Calculated properties

Task: estimate the r2SCAN+rVV10 result for a-As₁₆In₈Te₇₆ (remark: a learned potential made the glass; this method failed its lab check; its conductivities tend to be low).
Answer: 600 K thermal conductivity by the Allen-Feldman (AF) method 0.128 W/m-K

Task: estimate the r2SCAN+rVV10 result for a-B₄₅N₄₅H₁₀ (2.559 g/cc) (remark: a learned potential made the glass; this method failed its lab check; its conductivities tend to be low).
Answer: 600 K thermal conductivity by the Allen-Feldman (AF) method 2.50 W/m-K

Task: estimate the r2SCAN+rVV10 result for a-La₀.₅₈Hf₀.₄₂O₁.₀₄₁N₀.₄₄₆ (remark: a learned potential made the glass; this method failed its lab check; its conductivities tend to be low).
Answer: 100 K thermal conductivity by the Allen-Feldman (AF) method 0.411 W/m-K, 150 K thermal conductivity by the Allen-Feldman (AF) method 0.538 W/m-K, 200 K thermal conductivity by the Allen-Feldman (AF) method 0.625 W/m-K, 250 K thermal conductivity by the Allen-Feldman (AF) method 0.684 W/m-K, 400 K thermal conductivity by the Allen-Feldman (AF) method 0.772 W/m-K and 500 K thermal conductivity by the Allen-Feldman (AF) method 0.798 W/m-K

Q: What does r2SCAN+rVV10 give for amorphous 63SiO₂-19ZnO-18TiO₂ (mol%) (remark: a learned potential made the glass; this method failed its lab check; its conductivities tend to be low)?
A: The 600 K thermal conductivity by the Allen-Feldman (AF) method is 0.922 W/m-K.

Task: estimate the r2SCAN+rVV10 result for a-Sb₄₈Te₃₅Se₁₇ (remark: a learned potential made the glass; this method failed its lab check; its conductivities tend to be low).
Answer: 600 K thermal conductivity by the Allen-Feldman (AF) method 0.166 W/m-K

Task: estimate the r2SCAN+rVV10 result for amorphous 49.3Al₂O₃-32.8MgO-17.9ZrO₂ (mol%) (remark: a learned potential made the glass; this method failed its lab check; its conductivities tend to be low).
Answer: 100 K thermal conductivity by the Allen-Feldman (AF) method 0.538 W/m-K, 150 K thermal conductivity by the Allen-Feldman (AF) method 0.834 W/m-K, 200 K thermal conductivity by the Allen-Feldman (AF) method 1.05 W/m-K, 250 K thermal conductivity by the Allen-Feldman (AF) method 1.21 W/m-K, 400 K thermal conductivity by the Allen-Feldman (AF) method 1.47 W/m-K and 500 K thermal conductivity by the Allen-Feldman (AF) method 1.55 W/m-K

Q: What does r2SCAN+rVV10 give for amorphous 85.1SnO₂-6.4In₂O₃-8.5WO₃ (mol%) (remark: a learned potential made the glass; this method failed its lab check; its conductivities tend to be low)?
A: The 600 K thermal conductivity by the Allen-Feldman (AF) method is 0.886 W/m-K.

Q: What does r2SCAN+rVV10 give for amorphous 58HfO₂-42SrO (mol%) (remark: a learned potential made the glass; this method failed its lab check; its conductivities tend to be low)?
A: The 600 K thermal conductivity by the Allen-Feldman (AF) method is 0.754 W/m-K.

Q: What does r2SCAN+rVV10 give for amorphous 75.8HfO₂-9.9Al₂O₃-14.3TiO₂ (mol%) (remark: a learned potential made the glass; this method failed its lab check; its conductivities tend to be low)?
A: The 100 K thermal conductivity by the Allen-Feldman (AF) method is 0.387 W/m-K, the 150 K thermal conductivity by the Allen-Feldman (AF) method is 0.554 W/m-K, the 200 K thermal conductivity by the Allen-Feldman (AF) method is 0.687 W/m-K, the 250 K thermal conductivity by the Allen-Feldman (AF) method is 0.786 W/m-K, the 400 K thermal conductivity by the Allen-Feldman (AF) method is 0.952 W/m-K and the 500 K thermal conductivity by the Allen-Feldman (AF) method is 1.00 W/m-K.

Q: What does r2SCAN+rVV10 give for amorphous 66.7Al₂O₃-23.3MgO-10SrO (mol%) (remark: a learned potential made the glass; this method failed its lab check; its conductivities tend to be low)?
A: The 600 K thermal conductivity by the Allen-Feldman (AF) method is 1.66 W/m-K.

Q: What does r2SCAN+rVV10 give for a-As₃₄S₃₄Se₃₂ (remark: a learned potential made the glass; this method failed its lab check; its conductivities tend to be low)?
A: The 100 K thermal conductivity by the Allen-Feldman (AF) method is 0.138 W/m-K, the 150 K thermal conductivity by the Allen-Feldman (AF) method is 0.147 W/m-K, the 200 K thermal conductivity by the Allen-Feldman (AF) method is 0.151 W/m-K, the 250 K thermal conductivity by the Allen-Feldman (AF) method is 0.154 W/m-K, the 400 K thermal conductivity by the Allen-Feldman (AF) method is 0.156 W/m-K and the 500 K thermal conductivity by the Allen-Feldman (AF) method is 0.157 W/m-K.

Q: What does r2SCAN+rVV10 give for a-Hf₀.₆₂Si₀.₃₈O₁.₆₈₇N₀.₂₀₉ (remark: a learned potential made the glass; this method failed its lab check; its conductivities tend to be low)?
A: The 100 K thermal conductivity by the Allen-Feldman (AF) method is 0.334 W/m-K, the 150 K thermal conductivity by the Allen-Feldman (AF) method is 0.456 W/m-K, the 200 K thermal conductivity by the Allen-Feldman (AF) method is 0.550 W/m-K, the 250 K thermal conductivity by the Allen-Feldman (AF) method is 0.620 W/m-K, the 400 K thermal conductivity by the Allen-Feldman (AF) method is 0.742 W/m-K and the 500 K thermal conductivity by the Allen-Feldman (AF) method is 0.784 W/m-K.

Q: What does r2SCAN+rVV10 give for amorphous 39.3Al₂O₃-57.1SiO₂-3.6B₂O₃ (mol%) (remark: a learned potential made the glass; this method failed its lab check; its conductivities tend to be low)?
A: The 600 K thermal conductivity by the Allen-Feldman (AF) method is 1.26 W/m-K.

Task: estimate the r2SCAN+rVV10 result for amorphous 84.4SiO₂-15.6La₂O₃ (mol%) (remark: a learned potential made the glass; this method failed its lab check; its conductivities tend to be low).
Answer: 600 K thermal conductivity by the Allen-Feldman (AF) method 0.815 W/m-K

Task: estimate the r2SCAN+rVV10 result for amorphous 55.7SiO₂-41.2MgO-3.1B₂O₃ (mol%) (remark: a learned potential made the glass; this method failed its lab check; its conductivities tend to be low).
Answer: 600 K thermal conductivity by the Allen-Feldman (AF) method 1.15 W/m-K

Q: What does r2SCAN+rVV10 give for amorphous 70TeO₂–19WO₃–7Na₂O–4Nb₂O₅ (mol%) (remark: a learned potential made the glass; this method failed its lab check; its conductivities tend to be low)?
A: The 100 K thermal conductivity by the Allen-Feldman (AF) method is 0.287 W/m-K, the 150 K thermal conductivity by the Allen-Feldman (AF) method is 0.370 W/m-K, the 200 K thermal conductivity by the Allen-Feldman (AF) method is 0.428 W/m-K, the 250 K thermal conductivity by the Allen-Feldman (AF) method is 0.470 W/m-K, the 400 K thermal conductivity by the Allen-Feldman (AF) method is 0.540 W/m-K and the 500 K thermal conductivity by the Allen-Feldman (AF) method is 0.563 W/m-K.

Q: What does r2SCAN+rVV10 give for amorphous Zr75Al15Ta10 oxide (remark: a learned potential made the glass; this method failed its lab check; its conductivities tend to be low)?
A: The 600 K thermal conductivity by the Allen-Feldman (AF) method is 1.18 W/m-K.

Task: estimate the r2SCAN+rVV10 result for amorphous 90.7TiO₂-9.3Al₂O₃ (mol%) (remark: a learned potential made the glass; this method failed its lab check; its conductivities tend to be low).
Answer: 100 K thermal conductivity by the Allen-Feldman (AF) method 0.538 W/m-K, 150 K thermal conductivity by the Allen-Feldman (AF) method 0.811 W/m-K, 200 K thermal conductivity by the Allen-Feldman (AF) method 1.01 W/m-K, 250 K thermal conductivity by the Allen-Feldman (AF) method 1.16 W/m-K, 400 K thermal conductivity by the Allen-Feldman (AF) method 1.40 W/m-K and 500 K thermal conductivity by the Allen-Feldman (AF) method 1.47 W/m-K

Q: What does r2SCAN+rVV10 give for amorphous In71Al22Zn7 oxide (remark: a learned potential made the glass; this method failed its lab check; its conductivities tend to be low)?
A: The 100 K thermal conductivity by the Allen-Feldman (AF) method is 0.422 W/m-K, the 150 K thermal conductivity by the Allen-Feldman (AF) method is 0.562 W/m-K, the 200 K thermal conductivity by the Allen-Feldman (AF) method is 0.661 W/m-K, the 250 K thermal conductivity by the Allen-Feldman (AF) method is 0.730 W/m-K, the 400 K thermal conductivity by the Allen-Feldman (AF) method is 0.836 W/m-K and the 500 K thermal conductivity by the Allen-Feldman (AF) method is 0.868 W/m-K.

Task: estimate the r2SCAN+rVV10 result for amorphous Si70Al13Zr9Y8 oxynitride with 38% N (remark: a learned potential made the glass; this method failed its lab check; its conductivities tend to be low).
Answer: 100 K thermal conductivity by the Allen-Feldman (AF) method 0.424 W/m-K, 150 K thermal conductivity by the Allen-Feldman (AF) method 0.635 W/m-K, 200 K thermal conductivity by the Allen-Feldman (AF) method 0.792 W/m-K, 250 K thermal conductivity by the Allen-Feldman (AF) method 0.908 W/m-K, 400 K thermal conductivity by the Allen-Feldman (AF) method 1.11 W/m-K and 500 K thermal conductivity by the Allen-Feldman (AF) method 1.19 W/m-K

Task: estimate the r2SCAN+rVV10 result for amorphous Ti80Bi20 oxide (remark: a learned potential made the glass; this method failed its lab check; its conductivities tend to be low).
Answer: 600 K thermal conductivity by the Allen-Feldman (AF) method 1.15 W/m-K

Task: estimate the r2SCAN+rVV10 result for amorphous 69SnO₂-16WO₃-15ZnO (mol%) (remark: a learned potential made the glass; this method failed its lab check; its conductivities tend to be low).
Answer: 100 K thermal conductivity by the Allen-Feldman (AF) method 0.386 W/m-K, 150 K thermal conductivity by the Allen-Feldman (AF) method 0.507 W/m-K, 200 K thermal conductivity by the Allen-Feldman (AF) method 0.590 W/m-K, 250 K thermal conductivity by the Allen-Feldman (AF) method 0.648 W/m-K, 400 K thermal conductivity by the Allen-Feldman (AF) method 0.741 W/m-K and 500 K thermal conductivity by the Allen-Feldman (AF) method 0.770 W/m-K

Q: What does r2SCAN+rVV10 give for amorphous C50H50 at 1.738 g/cm³ (remark: a learned potential made the glass; this method failed its lab check; its conductivities tend to be low)?
A: The 600 K thermal conductivity by the Allen-Feldman (AF) method is 1.17 W/m-K.

Q: What does r2SCAN+rVV10 give for a-Ge₂₃As₁₇Se₆₀ (remark: a learned potential made the glass; this method failed its lab check; its conductivities tend to be low)?
A: The 600 K thermal conductivity by the Allen-Feldman (AF) method is 0.151 W/m-K.